Simulation summary

formula & case & theory & remark & log10 of the Arrhenius prefactor of the diffusivity in cm²/s for charge +1 between 100 and 400 °C \\
\hline
interstitial H in amorphous In-Zn oxide (In:Zn = 5:1) & 174-atom sample no. 7 & r2SCAN + transition-state theory & a learned potential made the glass; the activation energy is too high, to judge by measurements & -2.0 \\
interstitial H in amorphous In-Ga-Zn oxide (In:Ga:Zn = 2:1:3) & 162-atom sample no. 7 & r2SCAN + transition-state theory & a learned potential made the glass; the activation energy is too high, to judge by measurements & -1.8 \\